Computed values

| crystal | space group | system | method | remark | ΔEf (q = -1, EF = E_VBM) at a hydrostatic volume change ΔV/V0 = -1.5% [meV] | ΔEf (q = -1, EF = E_VBM) at a hydrostatic volume change ΔV/V0 = +1.5% [meV] | strain-induced shift in formation energy under -2% in-plane biaxial strain on (001), q = -1, EF = E_VBM [meV] | ΔEf (q = -1, EF = E_VBM) at -1% strain under uniaxial stress along [100] [meV] | ΔEf (q = -1, EF = E_VBM) at +1% strain under uniaxial stress along [100] [meV] |
|---|---|---|---|---|---|---|---|---|---|
| ordered Hf0.5Zr0.5O2 | Pc, no. 7 | Ta-for-Hf substitution complexed with interstitial H, ordered phase of the alloy, minimum-energy defect configuration at each q | HSE06 | the supercell may bias an open shell's anisotropy; not checked against measurements | 32 | -35 | -173 | -52 | 41 |